Calculated properties

With r²SCAN+rVV10, we obtain for 1T-platinum disulfide [P-3m1] a K_0 of 50 GPa.
With DFT-r2SCAN, we obtain for titanium dioxide (TiO₂) [P3₁21] an average Bader charge of Ti of 2.30 e and an average Bader charge of O of -1.15 e.
Calculations on K₃BrF₂ [Immm] with r²SCAN+rVV10 shifted to the HSE06 gap yield an E_onset (direct absorption, α = 1/μm) of 6.18 eV, a calculated onset–gap separation (E_onset − E_gap) of 0.16 eV, an E_onset (direct absorption, α = 10/μm) of 7.03 eV, a direct-transition absorption coefficient α(589 nm) of 0.00 per μm and a photovoltaic efficiency limit of a 0.5 μm film from direct optical transitions of 0.0 %.
With DFT-r2SCAN, we obtain for NiEuIO₆ [P312] a volume magnetization μ_0M of 0.81 T and a spin polarization of the density of states at the Fermi level of 100 %.
Calculations on CdCuF₆ [R-3] with DFT-r2SCAN yield a g(E_F) of 0.20 per eV per atom.
With DFT-r2SCAN, we obtain for BiNi₂Ca₆ [Immm] a DOS at the Fermi level (SOC included) of 0.50 per eV per atom.
With r²SCAN+rVV10, we obtain for VSrCsSe₄ [P2₁/m] an energy spacing of the two uppermost valence bands of 0.11 eV.
Calculations on RaCo3V2O8(OH)2 [R-3m] with r²SCAN+U yield an E above hull of 0.0 meV atom⁻¹, a crystal density of 5.13 g cm⁻³ and an energy of formation including the spin-orbit interaction of -2.013 eV atom⁻¹.
With r²SCAN+rVV10, we obtain for KSrInAs2 [C2/m] an average Bader charge of K of 0.76 e, an average Bader charge of Sr of 1.40 e, an average Bader charge of In of 0.66 e and an average Bader charge of As of -1.41 e.
Calculations on Tc₃GaO₁₂ [R3c] with DFT-r2SCAN yield a calculated E_g^dir of 3.74 eV.
Calculations on Zn₂AgMg₅ [I4/mcm] with DFT-r2SCAN yield an unscreened free-carrier plasma energy ħω_p of 5.31 eV, a smallest principal Drude plasma energy ħω_p of 5.22 eV, a lowest bulk plasmon energy of 10.98 eV, a quasi-static Q_LSPR (−ε_1/ε_2) at 633 nm of 2.1, a solar absorptance α_s (opaque) of 14 % and a visible light transmittance of a 10 nm film of 22 %.
Calculations on Na3BiO(OH)4·2H2O [P-1] with DFT-r2SCAN yield a non-SOC r2SCAN band gap of 4.62 eV.